DFT results

Task: estimate the DFT-r2SCAN result for cubic ZnFe4Ti in F-43m (remark: doubtful).
Answer: near-Fermi-level density of states (DOS, window half-width ≈ 0.4 eV) 0.763 states/eV per atom, degree of spin polarisation around E_F -44.25 % and maximum site-projected spin moment 2.432 Bohr magnetons

Task: estimate the MS-PBEl result for zinc substituting for silver (Zn_Ag) (site 2 of 6) in trigonal Al5Ag3 in P3m1 (16.7% Zn substitution).
Answer: near-Fermi-level density of states (DOS, window half-width ≈ 0.4 eV) 0.353 states/eV per atom

Q: What does DFT (LDA) give for monoclinic FeMoCr2Ta2 in C2/m?
A: The near-Fermi-level density of states (DOS, window half-width ≈ 0.4 eV) is 1.240 states/eV per atom, the degree of spin polarisation around E_F is 5.63 % and the maximum site-projected spin moment is 0.988 Bohr magnetons.

Task: estimate the vdW-DF2 result for triclinic Pt5Se7STe2 in P-1 (dopants on mutually distant sites).
Answer: near-Fermi-level density of states (DOS, window half-width ≈ 0.4 eV) 0.278 states/eV per atom